DFT results

[SOGGA11-X] B2 strontium sulfide, at 4.5 GPa: calculated band gap = 4.28 eV; vs experiment: SrS (Fm-3m) at ambient pressure: band gap 4.1 eV (298 K)
[r2SCAN meta-GGA] Rb2Te5 in C2/m: volume = 40.3 Å³/atom
[EAM (force field)] Co4MoTi5 in #123: elastic constant C44 = 86.41 GPa, Poisson's ratio (Hill average) = 0.350, longitudinal speed of sound in a polycrystal = 5.496 km/s, transverse speed of sound in a polycrystal = 2.642 km/s, elastic Debye temperature = 360.7 K
[AM05] TaCo3 in I4/mmm, on the lattice of TaIr3: density of states within about 0.2 eV of the Fermi level = 1.283 states/eV per atom, spin polarisation near the Fermi level = -71.36 %, largest spin moment on one atom = 1.223 μB